Computed values

| crystal | symmetry | case | method | result |
|---|---|---|---|---|
| VPt3 | Pm-3m | (111) surface, 6.8 Å film | r2SCAN | near-Fermi-level density of states (DOS, window half-width ≈ 0.2 eV) 1.135 states/eV per atom; electron spin polarization in an energy window around EF 30.67 %; largest local magnetic moment (spin contribution) 1.899 Bohr magnetons |
| ordered Sc0.875In0.125N | No. 65 | neutral V_N center (site 4 of 4), 32-atom cell, chemical potentials of the pure elements | PBE | E_f 3.55 eV |
| HfAgRbTe3 | No. 11 | (010)-oriented surface, 8.3 Å thick | HSE06@PBE | computed energy gap 1.92 eV |
| IrSeTe | R3 | P substituting for Te (site 2 of 2), 1 in 8 | PBE | near-Fermi-level density of states (DOS, window half-width ≈ 0.4 eV) 0.606 states/eV per atom |
| Zr2SeTe3 | P3m1 | - | PBE+D3(BJ) | near-Fermi-level density of states (DOS, window half-width ≈ 0.4 eV) 0.307 states/eV per atom |
| Zr2Hf2Se3S5 | - | sheet | PBE | cell parameter a 7.420 angstrom; unit-cell edge length b 12.84 angstrom; mean nearest-neighbour (NN) spacing 2.584 angstrom; out-of-plane distance between the outermost atoms 3.256 angstrom; mean S–neighbor distance (3 nearest neighbors) 2.564 angstrom |
| NbVS4 | No. 65 | (010)-oriented surface, 4.1 Å thick | PBEsol | mean nearest-neighbour (NN) spacing 2.325 angstrom; film thickness measured between the outermost atomic centers 3.518 angstrom; shortest nearest-neighbor distance 2.266 angstrom |
| SnSi2CGe2 | No. 156 | neutral Ge_C center, 24-atom cell, chemical potentials of the pure elements | PBEsol | E_f -0.82 eV |
| 1T-TiSe2 | No. 164 | sheet, 4-layer-thick film | PBE+D3(BJ) | electron work function 5.34 eV |
| MoSnW2S8 | No. 25 | - | PBE+D3(BJ) | atomic volume 18.6 Å³ per atom |
| ordered Ga0.5Al0.5Sb | No. 156 | neutral V_Sb center (site 2 of 6), 36-atom cell, chemical potentials of the pure elements | SevenNet-l3i5 (machine-learned potential) | E_f 2.32 eV |
| MgZnSSe | P3m1 | (11-20) surface, 8.0 Å film | PBEsol | ionisation energy 6.13 eV |